DFT results

crystal & space group & system & experimental value & theory & remark & calculated band gap [eV] \\
\hline
AlAsHNa & P63mc, hexagonal & - & - & evGW0@r2SCAN & - & 3.35 \\
stannite Cu2SiTe4Zn & I-42m, tetragonal & -2.4% biaxial strain parallel to (100) & unstrained Cu2SiTe4Zn (stannite, I-42m): band gap = 1.47 eV (300 K, direct) & GGA-PBEsol & doubtful: the gap is so narrow that the bands may be crossed or inverted & 0.12 \\